{"formula": "near-interface oxygen vacancy in a-La₂O₃/a-SiO₂", "case": "4.6 Å from interface 2 in a-SiO₂, coordinated by 2 Si", "xc": "TASK", "remark": "one site in one model; shallow levels aren't counted; the defect moves or rebonds away from this site", "stable charge with the Fermi level at the VBM of amorphous La2O3 [e]": 2, "stable charge with the Fermi level at the CBM of amorphous La2O3 [e]": -2}